Computed values

formula  case  theory  remark  result
P4mm PbTiO3(001) slab between two RuO2-terminated SrRuO3(001) electrodes held at the same potential  13 cation planes thick, ending in PbO, cubic perovskite SrRuO3 strained to fit the film, abrupt single-domain model, planes counted from the interface that the polarization points away from  r2SCAN+rVV10  not checked against measurements  mean cation Bader charge in cation plane 13 1.44 e
RuAl(001)/BaTiO3(001)/RuAl(001) capacitor (P4mm film, Ru-terminated electrodes) under short-circuit boundary conditions  16 cation planes thick, ending in TiO2 below and BaO above, CsCl-type RuAl strained to fit the film, abrupt single-domain model, polarized toward the top interface, planes counted from the interface that the polarization points away from  r2SCAN+rVV10  not checked against measurements; the electrode is strained by up to 5.9%  mean cation Bader charge in cation plane 13 2.30 e; mean cation Bader charge in cation plane 14 1.56 e; mean cation Bader charge in cation plane 15 2.27 e; mean cation Bader charge in cation plane 16 1.42 e
RuAl(001)/KNbO3(001)/RuAl(001) capacitor (P4mm film, Ru-terminated electrodes) under short-circuit boundary conditions  17 cation planes thick, ending in KO, CsCl-type RuAl strained to fit the film, abrupt single-domain model, planes counted from the interface that the polarization points away from  r2SCAN+rVV10  not checked against measurements; the electrode is strained by up to 5.8%  mean cation Bader charge in cation plane 13 0.83 e; mean cation Bader charge in cation plane 14 2.85 e; mean cation Bader charge in cation plane 15 0.83 e; mean cation Bader charge in cation plane 16 2.79 e; mean cation Bader charge in cation plane 17 0.78 e
short-circuited V(001)/BaTiO3(001)/V(001) capacitor with a tetragonal P4mm film  16 cation planes thick, ending in TiO2 below and BaO above, bcc V strained to fit the film, abrupt single-domain model, polarized away from the top interface, planes counted from the interface that the polarization points away from  r2SCAN+rVV10  not checked against measurements; the electrode is strained by up to 5.9%  mean cation Bader charge in cation plane 13 1.56 e; mean cation Bader charge in cation plane 14 2.27 e; mean cation Bader charge in cation plane 15 1.57 e; mean cation Bader charge in cation plane 16 1.81 e
P4mm BaTiO3(001) slab between two RuO2-terminated SrRuO3(001) electrodes held at the same potential  17 cation planes thick, ending in BaO, cubic perovskite SrRuO3 strained to fit the film, abrupt single-domain model, with Ca in place of all the outermost cations at its top interface, polarized toward the top interface, planes counted from the interface that the polarization points away from  r2SCAN+rVV10  not checked against measurements  mean cation Bader charge in cation plane 13 1.56 e; mean cation Bader charge in cation plane 14 2.30 e; mean cation Bader charge in cation plane 15 1.56 e; mean cation Bader charge in cation plane 16 2.29 e; mean cation Bader charge in cation plane 17 1.64 e
short-circuited Rh(001)/PbTiO3(001)/Rh(001) capacitor with a tetragonal P4mm film  17 cation planes thick, ending in TiO2, fcc Rh strained to fit the film, abrupt single-domain model, planes counted from the interface that the polarization points away from  r2SCAN+rVV10  not checked against measurements  mean cation Bader charge in cation plane 13 2.30 e; mean cation Bader charge in cation plane 14 1.43 e; mean cation Bader charge in cation plane 15 2.29 e; mean cation Bader charge in cation plane 16 1.42 e; mean cation Bader charge in cation plane 17 2.02 e
P4mm PbTiO3(001) slab between two VO2-terminated SrVO3(001) electrodes held at the same potential  17 cation planes thick, ending in PbO, cubic perovskite SrVO3 strained to fit the film, abrupt single-domain model, planes counted from the interface that the polarization points away from  r2SCAN+rVV10  not checked against measurements  mean cation Bader charge in cation plane 13 1.43 e; mean cation Bader charge in cation plane 14 2.29 e; mean cation Bader charge in cation plane 15 1.43 e; mean cation Bader charge in cation plane 16 2.28 e; mean cation Bader charge in cation plane 17 1.43 e
P4mm BaTiO3(001) slab between two VO2-terminated SrVO3(001) electrodes held at the same potential  17 cation planes thick, ending in BaO, cubic perovskite SrVO3 strained to fit the film, abrupt single-domain model, planes counted from the interface that the polarization points away from  r2SCAN+rVV10  not checked against measurements  mean cation Bader charge in cation plane 13 1.56 e; mean cation Bader charge in cation plane 14 2.30 e; mean cation Bader charge in cation plane 15 1.56 e; mean cation Bader charge in cation plane 16 2.28 e; mean cation Bader charge in cation plane 17 1.56 e